When monoclinic Ca2SnSe3 (No. 12) is calculated with r²SCAN, the ρ_calc is 4.49 g/cm³, the E_compound − E_competing phases is 50 meV per atom and the E_coh per atom is 4.15 eV per atom.
We ran r2SCAN for the defects, against the other code's G0W0 band edges on cubic potassium tantalate and found that its Fermi-level limit for hole doping measured upward from the one-shot GW valence band top is 1.13 eV and its n-type doping limit below the G0W0 CBM is -1.13 eV.
We ran r2SCAN+rVV10 on the trigonal Zn2NiAl2F14 (0001) surface (No. 147) and found that its IE (semilocal DFT) is 11.52 eV and its EA (semi-local DFT) is 9.53 eV.
We ran r²SCAN on a (110)-oriented surface of tetragonal Cs4TiO4 (cesium orthotitanate) (No. 137) and found that its γ_surf is 0.13 J/m^2.